Simulation summary

[r²SCAN] ThCr2Si2-type ErFe2Ge2 (space group I4/mmm): electronic density of states near the Fermi level (within about 0.2 eV) = 1.589 states/eV per atom, degree of spin polarisation around E_F = -69.87 %, maximum local spin moment = 2.631 μB
[r²SCAN] CsZn4P2As (space group P4/mmm), neutral point defect V_As, 32 atoms per supercell: theoretical HOMO-LUMO gap = 0.000 eV
[r²SCAN] Co3Zn(110) slab (space group P4/mmm), film thickness 3.6 Å: work function φ = 4.5 eV
[r²SCAN] BaB2GeO6 (space group R-3), point defect Al_Ge, sublattice concentration 1/7: ΔE_sub = -1.8 eV